trigonal Zr2HfC3 [P-3m1, no. 164], pair: Hf Zr; PET-MAD, in a cluster expansion on structures that the potential relaxed and DFT didn't (remark: not scaled to DFT); antisite fraction at 1000 K (MLIP cluster expansion scaled to DFT) 66.7 %; DFT-scaled ordering energy (ML potential cluster expansion) 0.0 meV atom⁻¹
HgZnS2 [R3m], pair: Hg Zn; PET-MAD, in a cluster expansion on structures that the potential relaxed and DFT didn't (remark: not scaled to DFT); antisite fraction at 1000 K (MLIP cluster expansion scaled to DFT) 50 %; DFT-scaled ordering energy (ML potential cluster expansion) -19 meV atom⁻¹